Cs in Fm-3m was studied in r²SCAN, where its Cs 5p PDOS per atom integrated over occupied states equals 6.0 and its cesium 5p band centre (filled states only, Fermi level at zero) equals -11.28 eV.